First-principles data

Q: What does transition-state theory on rev-vdW-DF2//r2SCAN+rVV10 give for the reaction [C6H13S]* + Mo(CO)6 → [C6H13S]Mo(CO)5* + CO at a full inhibitor layer of hexanethiol (bound by HexSH → C6H13S* + ½ H2; 5.6 per nm²), less one molecule per cell, on bare TiN(100) (1.78 nm² cell, gas at 10 Pa) (remark: not checked against measurements; a higher saddle may lie on the way; from a constrained structure, not a true saddle; other bonds change too; with estimated vibrations)?
A: The log kb (base 10, backward reaction, s⁻¹) at 250 °C is 9.6.